First-principles data

Within r2SCAN with HSE06 band edges, a Ca monovacancy (V_{Ca}) in monocalcium aluminate (CaAl2O4) (space group P2_1/m) is found to have a transition level ε(2−/−) measured from the VBM of 1.84 eV and a transition level ε(2−/−) measured down from the CBM of 5.04 eV.